Calculated properties

r2SCAN meta-GGA gives TiAuAl (I4mm) a mean atomic volume of 16.2 A^3/atom.
r2SCAN meta-GGA gives GaAl3As2Sb2 (Cm) a mean atomic volume of 26.0 A^3/atom.